First-principles data

| Formula | System | Method | Remark | Transition level above valence band of amorphous InGaZnO4 (+4/+3) [eV] |
|---|---|---|---|---|
| C_O with added H near the a-SiO$_{2}$/a-InGaZnO$_{4}$ interface | 1.7 Å from interface 1 on the amorphous InGaZnO$_{4}$ side | r2SCAN meta-GGA | one site in one model; a metastable level in HSE06; the passivant doesn't stay bonded at the defect; includes a wider rearrangement of the stack; an unsure charge correction; the same calculation in HSE06 missed its lab check | 0.77 |